copper iron oxide CuFeO₃ in C2/m
functional: r2SCAN+U
calculated least direct gap: 0.60 eV

BeCdGe2P4 in I-4
functional: r2SCANh
calculated least direct gap: 2.07 eV
calculated band gap with spin-orbit coupling: 1.74 eV
density: 4.10 g/cm³
energy above competing phases: 45 meV/atom